Q: What does r²SCAN + SOC give for tetragonal LiGdOSe (space group P4/nmm, #129)?
A: The magnetic anisotropy constant K is -0.24 MJ/m³ and the MAE is -0.10 meV per magnetic atom.

Q: What does DFT (r2SCAN) give for hexagonal Ti2MnCo3 (space group P63/mmc, #194)?
A: The Dsw is 751 meV Å² and the exchange stiffness constant is 16 pJ/m.